Compound & Space group & Theory & Remark & Result \\
\hline
BaSnTeO6 & P-31c & r²SCAN & - & Pugh's ratio B/G 2.27; vl 5.18 km/s; vt 2.73 km/s; Debye sound velocity vD 3.05 km/s; θ_Debye 361 K; theoretical minimum κL 0.94 W m-1 K-1 \\
C16H14F6N4O6S2Te2 & P-1 & r2SCAN+rVV10 & - & average atomic basin volume of carbon from Bader analysis 8.9 Å^3; average atomic basin volume of hydrogen from Bader analysis 5.8 Å^3; average atomic basin volume of oxygen from Bader analysis 17.7 Å^3; average atomic basin volume of nitrogen from Bader analysis 13.4 Å^3; average atomic basin volume of tellurium from Bader analysis 29.0 Å^3; average atomic basin volume of sulfur from Bader analysis 4.8 Å^3 \\
Sc2Zn3Ga3 & Pmmm & r²SCAN & - & V/N 16.5 A^3/atom \\
V2Cr2C3 & C2/m & r²SCAN & - & shear modulus 137 GPa; elastic modulus (E) 334 GPa; Poisson coefficient 0.22; calculated density 5.84 g cm⁻³; inverse volume compressibility 199 GPa; elastic anisotropy index Aᵁ 0.43 \\
Sr3Ni & Cmcm & r2SCAN+rVV10 & metallic, and in good metals electrons carry most of the heat & Pugh's ratio B/G 2.01; vl 2.95 km/s; vt 1.61 km/s; Debye sound velocity vD 1.80 km/s; θ_Debye 160 K; theoretical minimum κL 0.31 W m-1 K-1 \\
Li2Ba2CeS5 & C2/m & r²SCAN & - & Vzz at the Li nucleus 0.097 ×10²¹ V/m²; Li-site field-gradient asymmetry parameter 0.61; Li quadrupolar coupling constant CQ (absolute value) 0.093 MHz; frequency of the uppermost Li NQR line 0.050 MHz; Vzz at the Ba nucleus 7.60 ×10²¹ V/m²; Ba-site field-gradient asymmetry parameter 0.48 \\
ScTi2N & Cmmm & r²SCAN & - & Ti quadrupolar coupling constant CQ (absolute value) 41.4 MHz; frequency of the uppermost Ti NQR line 8.78 MHz; Vzz at the N nucleus 1.34 ×10²¹ V/m²; N-site field-gradient asymmetry parameter 0.04; N quadrupolar coupling constant CQ (absolute value) 0.661 MHz; frequency of the uppermost N NQR line 0.502 MHz \\
C12H8Cl4N2 & C2/c & r2SCAN+rVV10 & - & average C Bader charge 0.12 e; average H Bader charge 0.26 e; average N Bader charge -1.24 e; average Cl Bader charge -0.26 e \\